First-principles data

[PBE0-D3(BJ)//ωB97X-D3(BJ)] gas-phase dissociative ionization e⁻ + Bi(OMe)3 → Bi(OMe)2⁺ + OCH3 + 2 e⁻ (remark: not checked against measurements): thermochemical threshold at 0 K = 9.75 eV
[B2GP-PLYP-D3(BJ)//ωB97X-D3(BJ)] dissociative ionization of gaseous Al(CF3)Cl into Al(CF3) + Cl⁺ + 2 e⁻ by electron impact (remark: not checked against measurements): thermochemical threshold at 0 K = 16.28 eV
[detailed balance with unit sticking on rev-vdW-DF2] cyclo[C(CH2CH3)CH2CH2CH2CH] adsorbed on Al/Co-terminated CoAl(110) (remark: this method missed its lab check on binding energies): log10 k_des(200 °C) in s⁻¹ = 6.5, log10 k_des(300 °C) in s⁻¹ = 8.5, log10 k_des(400 °C) in s⁻¹ = 9.9
[r2SCAN + Boltzmann transport with a constant mean free path] YIr3B2 in P6/mmm, No. 191, r2SCAN-relaxed structure (remark: this method missed its lab check; the bands' parts of the mean Hall coefficient nearly cancel, so unequal scattering could change even its sign; so anisotropic that a polycrystal's value can lie far from the mean): apparent Hall density at T = 295 K based on the magnitude of the average R_H = 14.4 ×10²² cm⁻³, Hall mobility per nanometre of carrier mean free path (T = 295 K) = 0.277 cm²/(V s)
[RPBE//PBE0-D3(BJ)] gas-phase reaction CH3CH(CH3)NCHCHNC(CH2)CH3 → CH3C(CH2)NCHCHNH + CH3CHCH2 (remark: not checked against measurements): ΔH_298K of reaction = 63.3 kJ/mol
[HSE06 ΔSCF on r2SCAN geometries] 2H-WS2, C incorporated on the S sublattice paired with C incorporated on the S sublattice, 2H polytype, at the measured lattice, charge -2, atom: W with 2 C at 2.03 Å and 4 S at 2.39 Å, 2.0 Å from the defect (remark: such values missed their lab check, which had only other elements): E_B(W 4f) − E_B(W 4f, perfect crystal) = -1.38 eV
[DFT (r2SCAN)] CuAl2 in I4/mcm, free-standing 1.84 nm thick (110) film, 17 atomic layers, both faces Al-terminated and cut 1.35 Å above the next Al layer, with 4.9 O atoms/nm² adsorbed in an ordered layer on the top face, 300 K, current along [001], by projection on atomic spheres: proportion of the total ballistic conductance G_bal in atomic plane 12 from the top (a plane of aluminum) = 2.8 %, proportion of the total ballistic conductance G_bal in atomic plane 13 from the top (a plane of aluminum) = 5.6 %, proportion of the total ballistic conductance G_bal in atomic plane 14 from the top (a plane of aluminum) = 2.4 %, proportion of the total ballistic conductance G_bal in atomic plane 15 from the top (a plane of copper) = 13.3 %, proportion of the total ballistic conductance G_bal in atomic plane 16 from the top (a plane of aluminum) = 2.3 %, proportion of the total ballistic conductance G_bal in atomic plane 17 from the top (a plane of aluminum) = 5.8 %
[r2SCAN-D4//ωB97X-D3(BJ)] process SiH(g) + e⁻ → Si⁺(g) + H(g) + 2e⁻ (remark: not checked against measurements): thermochemical threshold at 0 K = 11.30 eV
[optB88-vdW//rev-vdW-DF2] CH2CHCHC(ads) → CHCHCHC(ads) + H(ads) on CoSi(100) with mixed Co/Si termination (remark: not checked against measurements): energy of reaction with all species adsorbed separately = -0.07 eV
[hybrid DFT (HSE06)] Sn_In + H near the interface of amorphous HfO2 on amorphous In2O3, 6.6 angstroms inside the In2O3 (amorphous) from interface 1 (remark: one site in one model; not checked against measurements): binding energy of H relative to a free H atom (positive if bound), Fermi level at the VBM of amorphous In2O3 = 5.98 eV, energy released on binding a free H atom, with the Fermi level at mid-gap of amorphous In2O3 = 4.96 eV, binding energy of H relative to a free H atom (positive if bound), Fermi level at the CBM of amorphous In2O3 = 3.95 eV
[DFT (r2SCAN)] a-InGaZnO4 obtained at a quenching rate of 270 K ps⁻¹, Zn atom (bonded to 4 O; 3.61 Å from the defect) at an O vacancy (charge +2; the missing O was bonded to 1 In and 2 Ga; nearest metals Ga at 1.6 Å, Ga at 2.1 Å, In at 2.3 Å, In at 3.3 Å and Zn at 3.6 Å) (remark: not checked against measurements; a learned potential made the glass; includes a lasting rearrangement of the glass; without the cell's charged background, about 0.2 eV higher per unit of positive charge; with the core hole its sign may differ): initial-state Zn 1s core-level binding energy shift relative to the Zn average in the defect-free film = 0.15 eV, ΔE_B(Zn 1s, initial state) with respect to the same site in the defect-free cell = 0.53 eV
[DFT (r2SCAN)] Lu-Nb co-doped Pbcn Hf0.5Zr0.5O2 (12.5 cat.% Lu, 12.5 cat.% Nb), fully relaxed, single Hf12Zr12Lu4Nb4O64 SQS (remark: not checked against measurements): min(a_pc, b_pc, c_pc) = 4.947 Å, length of the middle pseudocubic axis = 5.232 Å, longest cell edge in the pseudocubic setting = 5.747 Å
[ωB97M-V//ωB97X-D3(BJ)] gaseous P(tBu), name: (tert-butyl)phosphorus: proportion of P 3p character in the vertically ionised molecular orbital = 93 %, r.m.s. radius of the orbital that loses an electron on vertical ionisation = 1.6 Å
[detailed balance with unit sticking on rev-vdW-DF2] OCHCHCO* on Co(0001) (remark: this method missed its lab check on binding energies): log10 k_des(200 °C) in s⁻¹ = -2.7, log10 k_des(300 °C) in s⁻¹ = 1.0, log10 k_des(400 °C) in s⁻¹ = 3.7
[CCSD(T)//ωB97X-D3(BJ)] the gas-phase dissociation InF(NH2) → InF + NH2 (remark: not checked against measurements): energy required to break the bond at T = 0 K = 0.77 eV
[transition-state theory on rev-vdW-DF2//r2SCAN+rVV10] amorphous Si3N4 with 4.3 NH2 and 4.3 NH per nm², reaction [C6H5S]* + Mo(CO)6 → [C6H5S]Mo(CO)5* + CO at a full inhibitor layer of benzenethiol (bound by PhSH + NH2* → C6H5S* + NH3; 3.4 per nm²), 1.16 nm² cell, gas at 10 Pa (remark: not checked against measurements; an unconfirmed saddle; its edge-sharing tetrahedra may be unusually reactive; one patch of a glass that a learned potential made; the separated products may be too high; the slab has a lower form; with estimated vibrations): log10(net TOF / s⁻¹) at 150 °C, without competing reactions = -30.1, log10(net TOF / s⁻¹) at 250 °C, without competing reactions = -24.4, log10(net TOF / s⁻¹) at 350 °C, without competing reactions = -20.5
[PBE0-D3(BJ)/SMD//B3LYP-D4] Si–N bond scission in aqueous Si(CH3)3-NHSiH3, a molecular model of SiCN, by H2O with the aid of H3PO4, direct mechanism with no adduct intermediate, 3 additional explicit waters, etchant concentration 1 mol/L (remark: this method missed its lab check): reactant-complex free energy at 25 °C, referenced to the free reactants = 7.3 kJ/mol, Gibbs energy at 25 °C of the activated complex (forming Si···O, breaking Si···N, transfer of H) minus that of the isolated reactants = 50.5 kJ/mol, G_rel of the product complex (25 °C, reference: infinitely separated reactants) = -26.2 kJ/mol
[rev-vdW-DF2] an adlayer of CO on Al-terminated RuAl(100), 1.07 nm² cell: WF at 11.2 per nm² = 5.19 eV, mean net charge per adsorbate from Bader analysis, coverage 11.2 per nm² = -0.46 e, WF at 13.0 per nm² = 5.27 eV, mean net charge per adsorbate from Bader analysis, coverage 13.0 per nm² = -0.49 e, WF at 14.9 per nm² = 5.35 eV, mean net charge per adsorbate from Bader analysis, coverage 14.9 per nm² = -0.51 e
[ωB97X-D3(BJ)] gaseous NbOBr2⁺, singlet, cation of: dibromooxoniobium: zero point energy (ZPE) = 0.145 eV
[B2GP-PLYP-D3(BJ)//ωB97X-D3(BJ)] the gas-phase dissociative ionization e⁻ + InCl2(NH3) → InCl(NH3) + Cl⁺ + 2 e⁻ (remark: not checked against measurements): thermochemical threshold at 0 K = 15.08 eV
[rev-vdW-DF2//r2SCAN+rVV10] amorphous SiO2 with 4.1 OH per nm², SiH2I2 adsorbed, 1.45 nm² cell (remark: not checked against measurements; one patch of a glass that a learned potential made; the slab has a lower form): molecular ΔE_ads (negative for binding) = -0.68 eV
[DFT (LDA)] polar o-ZrO2 with 3.12% of the cations replaced by Ba and 1.56% of the O sites left vacant as compensation, mechanically free, single SQS configuration Zr31BaO63, uniform polarization flip, spacer layers turn polar and polar layers turn into spacers (remark: not checked against measurements): ferroelectric switching barrier = 48.1 meV per formula unit, energy of the polarization-reversed state with respect to the starting state, for a fixed dopant arrangement = 29.6 meV per formula unit, half of the polarisation reversal 2P_s along the c-axis = 51.0 μC cm⁻²
[hybrid DFT (HSE06)] B-Ta2O5, Mo interstitial (remark: a lower state may be missing; less sure for a partly filled d or f shell; the host's gap is unsure; this method missed its lab check): (5+/4+) CTL above the VBM = 2.25 eV, (5+/4+) CTL below the CBM = 2.51 eV, (4+/3+) CTL above the VBM = 2.67 eV, (4+/3+) CTL below the CBM = 2.09 eV, (+/0) CTL above the VBM = 3.77 eV, donor ionization energy (+/0) = 0.99 eV
[ωB97M-V/SMD//B3LYP-D4] second reaction intermediate of Si-N bond breaking in the wet etching of SiCN by aqueous OH⁻ (cluster model Si(OH)3-NHCH3), 3 further explicit waters, etchant at 1 mol/L, associative path; at this point: adduct: Wiberg bond order between the central Si and the leaving N = 0.37, IAO charge on the central Si atom = 1.84 e, IAO-derived partial atomic charge on the N being displaced = -0.61 e
[ωB97M-V without VV10//ωB97X-D3(BJ)] gaseous MoCl(NMe2), name: chloro(dimethylamido)molybdenum: electric dipole moment = 4.13 D
[PBEsol on HSE06 geometries] diamond cubic Si, H interstitial paired with a Sn substitutional, charge 0, spin 1/2, about C3v symmetry, nucleus: Si with 4 Si at 2.34 to 2.37 Å and 1 H at 2.49 Å, 5.85 Å from the atom with the most spin, mean of 3 alike (remark: this charge is never the stable one; sensitive to the k-mesh): net unpaired spin inside the atomic Voronoi polyhedron = 0.021 electrons
[one-shot HSE06 on r2SCAN+rVV10 orbitals and geometries] a free-standing (001) film of 6 cation layers cut from polar orthorhombic (Pca21) ZrO2, polar axis c, with 3 H2O taken up on each face and 1 × (H⁺ taken off on the positive face and H⁺ added on the negative face) per 27 Å² cell (remark: this method missed its lab check; some molecules are loosely bound and turn easily; sensitive to the arrangement of H; the k-mesh can miss a band edge): ionization energy from the bulk VBM at the positive polar surface = 7.09 eV, depth of the bulk valence band maximum below the vacuum level of the negative polar face = 6.19 eV
[DFT (PBEsol)] Rh in Fm-3m, No. 225, H atoms dispersed at random in the lattice interstices, concentration of 12.0 per 100 host sites: smallest nearest-neighbour separation between hydrogen atoms = 2.65 Å, d_min(H–Rh) = 1.88 Å, smallest nearest-neighbour separation between rhodium atoms = 2.61 Å
[rev-vdW-DF2//r2SCAN+rVV10] gaseous AlCl3 (remark: only r2SCAN+rVV10 has a lab check's verdict): dimerisation energy per dimer formed, with bound dimers negative = -1.26 eV
[RPBE + dilute-defect thermodynamics with r2SCAN vibrations] TiSi2 in Cmcm, No. 63, Ti interstitial, interstitial void site, not a split interstitial, lowest-energy configuration found (remark: not checked against measurements): log10 c_eq (per lattice site) at 400 °C, stoichiometric composition = -35.5, log10 of the equilibrium defect site fraction (per lattice site) at 400 °C, 0.2 at.% Si excess = -39.1, log10 of the equilibrium defect site fraction (per lattice site) at 400 °C, 0.2 at.% Ti excess = -28.4
[r2SCAN-D4//ωB97X-D3(BJ)] gaseous SnHI3, name: hydridotriiodotin (remark: not checked against measurements): vertical ionisation energy (VIE) = 9.00 eV, adiabatic ionization potential = 9.00 eV, adiabatic electron affinity (AEA) = 2.46 eV
[ωB97X-D3(BJ)] product complex of the gas-phase silylation Ni(acac)2 + SiH4 → Ni(SiH3)(acac) + Hacac, triplet; Hacac: acetylacetone (enol), acac: acetylacetonate: r_H–O (bond formed during the reaction) = 1.00 Å, H-O Mayer bond order (bond formed by the reaction) = 0.90